First-principles data

| crystal | system | theory | remark | result |
|---|---|---|---|---|
| HF-modified (2.8 nm⁻²) reconstructed a-SiO2 surface with OH | recoil ejection of SiF2 from the surface, simulated at 0 K in a 1.45 nm² cell, one trajectory: SiF2 (2 Si-O bonds to the surface, Si 3.09 Å below the highest atom) kicked as a whole along the outward normal with 20.83 eV, the departing fragment being the kicked atoms plus any ligands held on them, less any that have broken away | r2SCAN molecular dynamics | a learned potential made the glass | F_restore on the departing fragment, t = 6.9 fs 6.41 eV/Å; F_restore on the departing fragment, t = 13.7 fs 8.54 eV/Å; F_restore on the departing fragment, t = 22.53 fs 8.21 eV/Å; F_restore on the departing fragment, t = 32.47 fs 7.19 eV/Å; F_restore on the departing fragment, t = 45.17 fs 5.18 eV/Å; F_restore on the departing fragment, t = 63.17 fs 4.43 eV/Å |
| monoclinic HfO2(-111) with a hydroxylated surface of 2.3 μ1-OH and 2.3 bridging OH per nm², onto which 0.8 HCl per nm² were added | recoil ejection of HfCl from the surface, simulated at 0 K in a 1.31 nm² cell, one trajectory: HfCl (6 Hf-O bonds to the surface, Hf 2.41 Å below the highest atom) kicked as a whole along the outward normal with 14.87 eV, the departing fragment being the kicked atoms plus any ligands held on them, less any that have broken away | r2SCAN molecular dynamics | may be off, as the trajectory didn't conserve energy well | F_restore on the departing fragment, t = 176.8 fs 0.72 eV/Å; F_restore on the departing fragment, t = 229.3 fs -0.03 eV/Å; F_restore on the departing fragment, t = 289.3 fs 0.68 eV/Å; F_restore on the departing fragment, t = 361.3 fs 0.65 eV/Å |